Calculated properties

Formula & Symmetry & Case & Method & Remark & Result & measured \\
\hline
ordered TaW$_{0.8}$Mo$_{0.2}$ & P4/mmm & +3% axial strain along [110] at fixed cross-section & WC & - & N(E) within ~0.2 eV of E$_F$ 0.710 states/eV per atom & - \\
SrRhIrGe2 & I-4m2 & - & HSE12 & - & calculated VBM–CBM gap 0.0 eV & - \\
YSc2Au3 & P4/mmm & - & r2SCAN & - & k (589 nm) 2.064; k (193 nm) 2.425 & - \\
CuMo & R$\bar{3}$m & - & PET-OMAD-S (machine-learned potential) & - & V/N 14 Å³ per atom & - \\
Nb4Cd3 & I4/mmm & - & r2SCAN & - & mass density 8.609 g cm⁻³; nearest-neighbor distance averaged over all atoms 2.849 Å; a-axis lattice constant 3.448 Å; unit-cell parameter c 23.00 Å; average Cd-site bond length (10 nearest neighbors) 3.056 Å & - \\
AgCa$_2$LiCl$_6$ & R3 & - & PBEsol & doubtful & directionally averaged hole effective mass (harmonic mean) 3.498 mₑ & - \\
In$_3$GaP$_2$Sb$_2$ & Amm2 & - & HSE06 & - & calculated VBM–CBM gap 0.3 eV & - \\
SnPt2S2Se4 & P3m1 & +2.4% uniaxial strain along [1-100], other dimensions held & TASK & doubtful: so small a gap may close between the k-points & calculated VBM–CBM gap 0.0 eV & - \\
GaPd$_6$Mg & P4/mmm & - & vdW-DF2 & - & N(E) within ~0.2 eV of E$_F$ 1.135 states/eV per atom & - \\
CdCu$_4$Zr & F$\bar{4}$3m & fixed ZrCu$_4$Zn cell & r2SCAN-L & - & N(E) within ~0.2 eV of E$_F$ 0.232 states/eV per atom & - \\
C10H4Br2N4S4 & P21/c & at 3 GPa & r2SCAN+rVV10 & - & CBM effective mass 1.52 mₑ & - \\
AlLiCs$_2$H$_6$ & Fm$\bar{3}$m & fixed Rb$_2$LiAlH$_6$ cell & LAK & - & calculated VBM–CBM gap 3.3 eV & - \\
In$_7$P$_4$As$_3$ & R3m & R3m-ordered, unlike-pair fraction 43% & r2SCAN+rVV10 & doubtful: it includes the strain energy of another functional's geometry & total energy with respect to the R3m configuration with 29% unlike-atom pairs 0.083 meV atom⁻¹ & - \\
Nb$_2$C & P$\bar{3}$m1 & +1.2% [1$\bar{1}$00]/[11$\bar{2}$0] shear strain & rev-vdW-DF2 & - & calculated VBM–CBM gap 0.0 eV & unstrained NbC0.5 (alloy, orthorhombic): band gap 0 eV (a metal, no gap) \\
UNCl & P4/nmm & - & PBEsol & doubtful & N(E) within ~0.2 eV of E$_F$ 1.728 states/eV per atom; degree of spin polarisation around E$_F$ 98.57 % & - \\
TiMg$_2$O$_4$ & I4/mmm & - & r2SCAN & - & V/N 11 Å³ per atom & - \\
Ta2Pt3S4Se6 & P3m1 & - & rev-vdW-DF2 & - & N(E) within ~0.4 eV of E$_F$ 0.348 states/eV per atom & - \\
Y$_4$AsC$_2$Se & P2/m & - & PET-MAD-S 1.6 (machine-learned potential) & - & softest optical mode frequency at q = 0 (negative if unstable) 109.5 cm-1 & - \\
C$_{10}$H$_8$N$_2$S$_2$ & P2$_1$/c & P = 1 GPa & HSE06+D3 & - & calculated VBM–CBM gap 3.6 eV & - \\
VTa$_2$SiC$_4$ & P3m1 & - & r2SCAN & - & mass density 8.185 g cm⁻³; nearest-neighbor distance averaged over all atoms 1.979 Å; a-axis lattice constant 3.244 Å; unit-cell parameter c 10.88 Å; average V-site bond length (4 nearest neighbors) 1.975 Å & - \\
La4Sn3 & R-3 & - & PBEsol & - & softest optical mode frequency at q = 0 (negative if unstable) 41.56 cm-1 & - \\
AuCl$_3$ & P2$_1$/c & +4.5% [001]/[010] shear strain & evGW@r2SCAN & - & calculated smallest valence-to-conduction band gap at the same k-point 4.018 eV; median optical transition energy E$_{med}$ 9.097 eV & - \\
InIrF$_6$ & R$\bar{3}$m & - & PBEsol & without LO-TO splitting & highest-frequency Γ mode without LO–TO splitting 514 cm-1 & - \\
Al$_2$Zn$_3$S$_5$Se & R3 & biaxially strained by +2% in the (0001) plane & HSE06 & - & strong optical absorption onset E$_{onset}$ at 10 μm⁻¹ 4.518 eV; spectral reflectance at 589 nm 15.04 %; n(589 nm) 2.267; k (589 nm) 0.000; n(193 nm) 2.910; k (193 nm) 1.511 & - \\
Re$_2$Ba$_6$N$_6$O & R$\bar{3}$ & +1.6% biaxial strain parallel to (0001), zero out-of-plane strain & r2SCAN & - & N(E) within ~0.4 eV of E$_F$ 0.499 states/eV per atom; degree of spin polarisation around E$_F$ -14.41 %; maximum local spin moment 0.051 μB & - \\
ScGe2SbTe5 & P3m1 & -1% biaxial strain in the (0001) plane & evGW0@PBEsol & - & calculated VBM–CBM gap 0.6 eV & - \\
MgLi$_2$I$_4$ & P$\bar{1}$ & - & GW (G₀W₀@r2SCAN) & - & calculated VBM–CBM gap 4.4 eV & - \\
GeC & R3m & fixed SiC cell & HSE06 & - & calculated VBM–CBM gap 2.7 eV & - \\
NiCoCr$_6$Mo$_2$Nb$_2$ & P2/m & - & MACE-MPA-0 (machine-learned potential) & without LO-TO splitting & highest-frequency Γ mode without LO–TO splitting 254 cm-1 & - \\
CdSnPbSe$_3$ & I4mm & - & r2SCAN & - & heat of formation -0.6 eV per atom & - \\
BiCd$_2$AcO$_6$ & R3 & biaxially strained by -1.2% in the (0001) plane & HSEsol & - & calculated VBM–CBM gap 2.2 eV & - \\
BaMg$_2$AsBi & P3m1 & Cm-ordered, unlike-pair fraction 50% & PBEsol & - & V/N 30 Å³ per atom & - \\